First-principles data

substitutional Sn at the Si site 2.6 Å below the Si/Ti-terminated Ti5Si3(0001) surface
functional: rev-vdW-DF2
perpendicular height of tin measured from the outermost atoms of the clean surface: -2.53 angstrom
shift of Sn from its lattice site: 0.05 angstrom
nearest Sn–Ti separation: 2.68 angstrom
nearest Sn–Si separation: 3.02 angstrom
Sn Bader charge: -1.33 e
maximal displacement magnitude among host atoms: 0.19 angstrom

amorphous phase of In-Ga-Zn-O with 3:2:1 cation stoichiometry, O atom (bonded to 4 In at 2.14 to 2.18 Å), non-defective cell, melt-quench realization 3
functional: HSE06 on r2SCAN geometries
remark: such values missed their lab check; a learned potential made the glass
C_Q (e²qQ/h) of ¹⁷O: -2.72 MHz

C (carbon) (Fd-3m), Li_{C} defect, charge -1, spin 1, about Cs symmetry, nucleus: C with 4 C at 1.53 to 1.55 Å, 4.48 Å from the atom with the most spin, mean of 2 alike
functional: DD-PBE0 on HSE06 geometries
¹³C Fermi contact term a: 8.31 MHz
¹³C anisotropic hyperfine parameter b (A∥ = a + 2b): 1.46 MHz
Voronoi spin population of the atom: 0.021 electrons

diamond cubic Si (Fd-3m), S on Si's site, neutral, 1e20 defects/cm³
functional: PBEsol (partly with r2SCAN force constants) + T-matrix and Boltzmann transport
remark: the same calculation in r2SCAN missed its lab check; rough, as its electronic state depends on the k-points; the force constants are rough; sensitive to a small gap between the defect's levels
phonon thermal conductivity degradation (T = 300 K): 58 %
additional thermal resistivity at 300 K: 10 m K/kW

Ru2Al3 (I4/mmm), Ga on Ru's site
functional: optB86b-vdW on r2SCAN geometries
remark: not checked against measurements
defect formation energy of dissolved Ga, chemical potentials fixed by bulk Ga and bulk Ru: 1.75 eV

the gas-phase protolysis ReCl5 + CH3CH(CH3)OH → Re(CH3CH(CH3)O)Cl4 + HCl
functional: transition-state theory with Eckart tunneling on ωB97M-V//ωB97X-D3(BJ)
remark: this method missed its lab check on rates; strong spin-orbit coupling is left out
log10 k at 100 °C (high-pressure limit, k in cm³ molecule⁻¹ s⁻¹): -14.5
log10 k at 200 °C (high-pressure limit, k in cm³ molecule⁻¹ s⁻¹): -14.6
log10 k at 300 °C (high-pressure limit, k in cm³ molecule⁻¹ s⁻¹): -14.7
log10 k at 400 °C (high-pressure limit, k in cm³ molecule⁻¹ s⁻¹): -14.7

transfer of the cyclic CCHCHCHCH ligand from adsorbed Ru(cyclo[CCHCHCHCH])(C2H5)(CO)2 to the Ru(10-11) surface, giving Ru(C2H5)(CO)2* and cyclo[CCHCHCHCH]*
functional: harmonic transition-state theory on optB88-vdW//rev-vdW-DF2
remark: the same calculation in rev-vdW-DF2 missed its lab check on barriers
log₁₀(k_−1/s⁻¹), reverse step, per site with θ = 1 for each reacting adsorbate, T = 300 °C: 7.6

gaseous Si(O)HBr, name: bromohydridooxosilicon
functional: binary-encounter-Bethe (BEB) theory on G0W0 levels//ωB97X-D3(BJ)
remark: not checked against measurements
electron kinetic energy at the ionisation cross-section peak (E_peak): 71 eV

Sn_Zn defect near the interface between amorphous Al2O3 and the amorphous InGaZn4O7 beneath it, 2.7 Å into the amorphous InGaZn4O7 from interface 2, at a site bonded to 4 O, Fermi level at the VBM of amorphous InGaZn4O7, against grey Sn and hcp Zn
functional: r2SCAN meta-GGA
remark: one site in one model; not converged with the cell's size; not checked against measurements
defect formation energy in charge state 0: 1.21 eV

gas-phase reaction [InCl2(OAc)]2 → 2 InCl2(OAc)
functional: a collision-limit estimate on ωB97M(2)//PBE0-D3(BJ)
remark: not checked against measurements
upper limit of log10 k∞ (k∞ in s⁻¹) at 200 °C: 7.3
upper limit of log10 k∞ (k∞ in s⁻¹) at 300 °C: 9.3
upper limit of log10 k∞ (k∞ in s⁻¹) at 400 °C: 10.7

the reaction SiH3N(CH3)2* → SiH2N(CH3)2* + H* on Si-terminated CoSi2(111) precovered with 5.4 Co per nm², 1.12 nm² cell
functional: harmonic transition-state theory on rev-vdW-DF2
remark: this method missed its lab check on clean surfaces' barriers; an adsorbed state may be short-lived; it may split as it lands; no saddle was found on the path; may be too fast, as any rise to the separated fragments isn't counted
log10(kf/s⁻¹) at 200 °C: 13.0
log10(kf/s⁻¹) at 300 °C: 13.1
log10(kf/s⁻¹) at 400 °C: 13.1

gas-phase dissociation Nb(SiMe3)Cl4 → Nb(SiMe3)Cl3 + Cl
functional: r2SCAN-D4//ωB97X-D3(BJ)
remark: not checked against measurements
bond dissociation energy at 0 K: 3.52 eV

intermediate of the gas-phase oxidative addition TaHCp2 + SiH4 → TaH2(SiH3)Cp2, spin multiplicity 3, containing both old and new bonds
functional: PW6B95-D3(BJ)//ωB97X-D3(BJ)
remark: not checked against measurements; strong spin-orbit coupling is left out
relative enthalpy ΔH at 298 K (isolated reactants taken as zero): 61.1 kJ mol⁻¹

monoclinic zirconia (P2_1/c), (Al_{Zr} + N_{O}) complex, charge +3, at a 3-fold site of O, C1 symmetry, local vibrational mode: the 2nd highest of 2, an asymmetric O-N-O stretch
functional: HSE06 at r2SCAN's lattice
remark: its lab check passed, but had no case like this
harmonic mode frequency ω (72-site supercell, Brillouin zone sampled at one point): 1087 cm-1

gaseous Ni(MeCp)H, name: hydrido(methylcyclopentadienyl)nickel
functional: binary-encounter-Bethe (BEB) theory on G0W0 levels//ωB97X-D3(BJ)
remark: not checked against measurements
Maxwellian-averaged ionization rate coefficient at an electron temperature of 2 eV: 6.3e-16 m³/s
Maxwellian-averaged ionization rate coefficient at an electron temperature of 3 eV: 4.3e-15 m³/s
Maxwellian-averaged ionization rate coefficient at an electron temperature of 5 eV: 2.5e-14 m³/s
Maxwellian-averaged ionization rate coefficient at an electron temperature of 10 eV: 1.2e-13 m³/s

near-interface oxygen vacancy in a-Al2O3/a-SiO2, 0.5 Å into the amorphous Al2O3 from interface 2, total charge +1, reaction: H in the O vacancy → the vacancy + H on a nearby anion
functional: HSE06 hybrid DFT
remark: one path at one site in one model; not checked against measurements
activation barrier in the forward direction: 2.30 eV
activation energy for the reverse reaction, Ea,r: 1.32 eV
reaction energy: 0.98 eV

ordered Hf0.5Zr0.5O2 (Pc), (Al_{Hf} + Sc_{Hf}) complex, polar o-phase, (001) planes stacked Hf/Zr/Hf/Zr, q = -1, spin state S = 1/2, local symmetry ~C1
functional: DD-PBE0 on HSE06 geometries
remark: this charge is never the stable one
net spin magnetization summed over all Al sites: -0.01 electrons
net spin magnetization summed over all Hf sites: 0.00 electrons
net spin magnetization summed over all O sites: 1.02 electrons
net spin magnetization summed over all Sc sites: 0.00 electrons
net spin magnetization summed over all Zr sites: -0.01 electrons

rutile GeO2 with 8.4 substitutions per nm² (2 F for one O) on its originally clean (110) facet, reaction O(surface) + F2(g) → 2 F(surface) + 1/2 O2(g), in-plane supercell area: 1.07 nm2
functional: RPBE//r2SCAN+rVV10
remark: not checked against measurements; sensitive to the slab's thickness
mean reaction energy between zero coverage and this coverage: -3.60 eV

solid In2(C12H26N2O2)2(Me)2 (C12H26N2O2 has SMILES CN(C)CCN(CC(C)(C)[O-])CC(C)(C)[O-]), molecular solid, P21/c, 2 f.u. per primitive cell, assumed isostructural with the aluminum analogue
functional: rev-vdW-DF2
mass per unit volume: 1.473 g/cm³
unit-cell length along the unique axis: 15.493 angstrom

GaP (gallium phosphide), Pd_{Ga} defect, charge 0, spin 3/2, about Td symmetry, nucleus: Ga with 4 P at 2.36 Å, 6.67 Å from the atom with the most spin, mean of 12 alike
functional: HSE06 hybrid DFT
remark: the ground state is unsure; the isotropic part lacks core polarization
gallium-69 contact hyperfine constant: -2.40 MHz
dipolar hyperfine coupling T(⁶⁹Ga) (A∥ = A_iso + 2T): -0.08 MHz

amorphous In-Zn-O with In:Zn = 5:1, O atom (bonded to 4 In; 2.94 Å from the defect) at interstitial H (charge +1; as a hydroxyl; nearest metals Zn at 2.5 Å, In at 2.6 Å, In at 2.7 Å, In at 2.9 Å and In at 3.1 Å)
functional: r2SCAN meta-GGA
remark: such values missed their lab check; a learned potential made the glass; the sign means little, as η is near 1
C_Q (e²qQ/h) of ¹⁷O: 3.11 MHz
asymmetry parameter of the nuclear quadrupole interaction: 0.94

gas-phase reaction TaF5 + CH3CH2OH → Ta(CH3CH2O)F4 + HF
functional: transition-state theory with Eckart tunneling on ωB97M-V//ωB97X-D3(BJ)
remark: this method missed its lab check on rates; overstated, as the saddle lies below the reactants
log10 k at 100 °C (high-pressure limit, k in cm³ molecule⁻¹ s⁻¹): -12.9
log10 k at 200 °C (high-pressure limit, k in cm³ molecule⁻¹ s⁻¹): -13.2
log10 k at 300 °C (high-pressure limit, k in cm³ molecule⁻¹ s⁻¹): -13.4
log10 k at 400 °C (high-pressure limit, k in cm³ molecule⁻¹ s⁻¹): -13.6

β-silicon nitride, (Al_{Si} + Vac_{N}) complex, on N bonded to 3 Si at 1.73 Å on average, magnetization 0 μB per cell at charge 0 and 1 μB per cell at charge -1
functional: HISS
remark: from an extrapolated curve; such barriers missed their lab check, and real ones can be far lower
classical electron capture barrier at charge 0 from the configuration coordinate diagram: 0.30 eV

CoAl (cobalt aluminide) (Pm-3m), V_Co–P complex, P with 8 Al and 6 Co neighbors
functional: r2SCAN meta-GGA
remark: not checked against measurements; run without spin, though r2SCAN would give the crystal moments; the small cell strains the interstitial, raising its energy
vacancy trapping energy of interstitial phosphorus neglecting zero-point energy (positive when trapping is favorable): 4.64 eV
ZPE-corrected binding energy of interstitial phosphorus to the vacancy (positive for attraction): 4.68 eV